Calculated properties

We ran DD-PBE0 on HSE06 geometries on a nearest-neighbor Al(Si)–Fe(i) pair in Si (charge +1, spin 2, about Cs symmetry, nucleus: Si with 4 Si at 2.34 to 2.41 Å and 1 Fe at 2.47 Å, 2.47 Å from the atom with the most spin, mean of 2 alike) and found that its net spin on the atom (in its Voronoi cell) is 0.057 electrons.